trigonal MgInVCl6 (P312, no. 149) was studied in r2SCAN+rVV10, where its calculated bandgap energy equals 0.00 eV.
A (100) film of CaMg2Cu4 (about 13 Å thick (on the ordered crystal's own axes), with Li for the outermost Cu) was studied in DFT-HSE06, where its calculated bandgap energy equals 0.00 eV.
Within vdW-DF2, a (11-20) slab of trigonal ordered K1.5Na1.5Bi (P3m1, no. 156) (film 14.1 angstroms in thickness) is found to have a calculated bandgap energy of 0.00 eV.
A (0001) thin film of Al (≈14 Å thick, Al → Ti substitution at the outermost Al sites) was studied in DFT-HSE06, where its calculated bandgap energy equals 0.00 eV.